When a nitrogen substitutional on oxygen in polar orthorhombic HfO2 [Pca21, no. 29] (O site surrounded by 4 Hf atoms averaging 2.18 Å away, m_tot(q = +5) = 0 μB, m_tot(q = +4) = 1 μB, q = +5 not in its ground-state configuration) is calculated with HSE06 hybrid DFT (remark: it has rearranged away from the named sites; one charge is never the lowest (negative U); an unsure charge correction; a lower structure may be missing; such values missed their lab check), the full width at half maximum of the emission band at 0 K for electron capture at charge +5 is 0.57 eV.
We ran harmonic transition-state theory on rev-vdW-DF2 on Si3H8* dissociation to SiH3SiHSiH3* + H* on the (111) face of Si-terminated CoSi2 carrying 3.6 CO per nm² (surface cell area 1.12 nm²) (remark: this method missed its lab check on clean surfaces' barriers; an adsorbed state may be short-lived) and found that its log10 of the reverse rate constant in s⁻¹ at 300 °C, per site at unit coverages is 3.5.
We ran HSE06-D3(BJ)//r2SCAN+rVV10 with a ωB97M-V cluster correction on the etch step (*O)SiF3 + HF(g) + NH3(g) → *OH + NH3(g) + SiF4(g) (HF breaking the last Si-O back bond, with NH3 as the proton's relay) on α-cristobalite SiO2 cut along the (101) plane and hydroxylated to 4.9 Q³ Si–OH groups per nm² (1.63 nm² surface cell) (remark: r2SCAN+rVV10 missed its lab check on barriers; a barrierless path may exist; a higher saddle may lie on the way; a lower path may exist; a proton is already shared or passed in the adsorbed state; the saddle covers only a later part of the step) and found that its Ea (from the adsorbed state) is 0.76 eV and its ΔE_overall (maximum of later-state minus earlier-state energy, incl. desorption) is 1.84 eV.
When a vanadium substitutional on germanium in argutite (GeO2) is calculated with HSE06 hybrid DFT (remark: this method missed its lab check on levels), the no-phonon line energy for hole trapping by the defect in charge state -1 is 2.69 eV, the lattice relaxation energy for hole capture by the -1 charge state is 0.87 eV, the mean phonon energy ħω for hole capture at q = -1 is 90 meV, the lower bound on the HR factor for hole capture at charge -1 is 9.6, the classical hole capture barrier from the configuration coordinate diagram (initial charge -1) is 0.95 eV and the vertical emission energy for radiative hole capture by the -1 state is 1.82 eV.
We ran r2SCAN meta-GGA on an In atom (bonded to 5 O; 3.99 Å from the defect) at an O vacancy (charge 0; the missing O was bonded to 2 In and 1 Ga; nearest metals Ga at 1.5 Å, In at 1.8 Å, In at 2.3 Å, Ga at 3.4 Å and Ga at 3.4 Å) in amorphous indium-gallium oxide (1:2 In:Ga) (remark: such values missed their lab check, which had only other elements; a learned potential made the glass) and found that its QCC C_Q for In-115 is 161 MHz and its EFG tensor asymmetry is 0.72.
We ran r2SCAN on r2SCAN+rVV10 geometries on a surface In atom (bonded to 5 O, and to N of the adsorbate; 1.2 Å below the adsorbate-free surface's top heavy atom) beside intact adsorbed pyridine on bare (111) slab of bixbyite-phase In2O3 (0.56 nm⁻² coverage) and found that its Bader atomic charge q(In) in the electronic ground state is 1.91 e and its Bader atomic charge q(In) in the core-hole final state, hole charge counted is 2.33 e.
We ran rev-vdW-DF2 on the reaction cyclo[C(CH3)(NCH3)N(CH3)SiH2]* → SiH2C(CH3)(NCH3)2* on Ni/Si-terminated NiSi(010) (axes b < a < c) (remark: not checked against measurements; a bond is so stretched that an adsorbate may be little more than its pieces) and found that its reaction energy at infinite separation of the adsorbed species is -0.73 eV.
We ran r2SCAN meta-GGA on carbon trapped by the tungsten vacancy in WN [Pm-3m, no. 221] (C coordinated by 5 W) (remark: not checked against measurements) and found that its ZPE-uncorrected E_bind(C_i–vacancy) with attraction taken as positive is 1.07 eV and its vacancy trapping energy of interstitial carbon with zero-point correction (positive when trapping is favorable) is 1.06 eV.